Within r2SCAN, MgGeAs2(001) surface in #122 is found to have a surface formation energy of 0.81 J/m^2.
Within r2SCAN, CaBe2Al2N4(110) surface in #83 is found to have a surface formation energy of 1.48 J/m^2.
Ba2HfRuSiO3(001) surface in #129 was studied in r2SCAN, where its surface formation energy equals 0.43 J/m^2.
The (150) surface of YSi3 in Cmcm was studied in r2SCAN+rVV10, where its surface formation energy equals 1.07 J/m^2.
Within r2SCAN, Cs2CuPdI5(111) surface in #123 (remark: perhaps lowered by a distortion) is found to have a surface formation energy of 0.07 J/m^2.
Within r2SCAN, the (100) surface of HfNi12Zn3 in Im-3m is found to have a surface formation energy of 2.26 J/m^2.
Within r2SCAN+rVV10, Bi2MgO4(001) surface in #14 is found to have a surface formation energy of 1.08 J/m^2.
The (001) surface of V3Ge5As in C2 was studied in r2SCAN, where its surface formation energy equals 1.16 J/m^2.